Computed values

a-InGaZnO4 (cooling rate 270 K/ps), O atom (bonded to 1 In, 1 Ga and 1 Zn at 1.83 to 2.07 Å) (the higher in coupling of 2 such), pristine, quenched model 1 by LAK on r2SCAN geometries (remark: such values missed their lab check; a learned potential made the glass; the sign means little, as η is near 1) → quadrupole coupling C_Q of ¹⁷O 4.40 MHz